Calculated properties

Compound & Symmetry & Case & Theory & Remark & Result \\
\hline
Cd$_{2}$SeTe & No. 8 & (010) facet, thickness t = 8.9 Å & HISS & - & ionization potential (IP) 6.3 eV \\
Y$_{2}$AgGa$_{9}$ & No. 123 & - & HSE06 & - & DOS near E$_{F}$ (about ±0.4 eV) 0.241 states/eV per atom \\
half-Heusler ZrIrAs & - & - & HSE06 & doubtful: it includes the strain energy of another functional's geometry & formation energy per atom -1.2 eV/atom \\
RbSbTe$_{2}$ & No. 160 & - & PET-MAD-S 1.6 (machine-learned potential) & - & elastic stiffness c44 16.01 GPa; isotropic Poisson ratio (VRH) 0.282; polycrystalline longitudinal elastic wave velocity v$_{l}$ 2.894 km/s; polycrystalline transverse sound velocity 1.596 km/s; Θ$_{D}$ (elastic) 157.5 K \\